Computed values

| Crystal | Space group | Case | Theory | Remark | μn in the cell [cm²/(V s)] | Hole mobility in the cell [cm²/(V s)] |
|---|---|---|---|---|---|---|
| chalcopyrite cadmium silicon arsenide | I4̄2d | - | AMSET (on r2SCAN's bands) | - | 2395.4 | 368.2 |
| Sc₃InS₆ | R3 | - | AMSET (on r2SCAN's bands) | - | 25.0 | 33.8 |
| Sr₅Bi₂Te₂S₆ | P3̄m1 | - | AMSET (on r2SCAN's bands) | - | 106.0 | 16.3 |
| Bi2CdO5 | Pbca | light: 638, lifetime: 1, gap: HSE06, bands: semilocal, shift: -0.17 | AMSET (on r2SCAN's bands) | with an input set by hand | 53.4 | 2.1 |